At the LDA level, Cd1 Li2 S1 Se2 Si1 Te1 (Cm, monoclinic) (remark: doubtful: it includes the strain energy of another functional's geometry) shows an E_mix (ref. Li2CdSiSe3Te and Li2CdSiS3Te, both Cm) of -4.462 meV per atom.